Crystal; Space group; System; Functional; Result
orthorhombic Ti2TaPd3Ge3; Amm2; -; DFT-PBE; "a-axis lattice constant 3.776 Å; length of lattice vector b 11.43 Å; lattice constant c 6.641 Å; density 9.433 g/cm³; average nearest-neighbor distance ⟨dNN⟩ 2.571 Å"
NaLiFe2F6; Amm2; +1% uniaxial strain along [100], other dimensions held; DFT-PBEsol; net magnetic moment μ 0.80 μB/atom